ZrFeCo4 (F-43m), -3.6% biaxial strain in the (001) plane, other dimensions held
functional: HSE06
density of states within about 0.2 eV of the Fermi energy: 0.381 states/eV per atom
spin polarization around the Fermi energy: -15.14 %
max. atomic spin moment ms: 3.206 μB

rutile VO₂, sheared by +1.12% between the [110] and [001] axes
functional: PBEsol+SOC
magnetic moment per atom: 0.33 μ_B/atom

Ti₁₀B₅CSi₄ (Pm), uniaxial strain ε = +1% along [100]
functional: SCAN+rVV10
density of states within about 0.4 eV of the Fermi energy: 0.435 states/eV per atom

V₄CdO₁₀ (Amm2), uniaxial strain ε = +0.75% along [001]
functional: r2SCAN
longest Cd bond length in the first coordination shell: 2.214 angstrom
mean transverse strain ε_trans: -0.095 %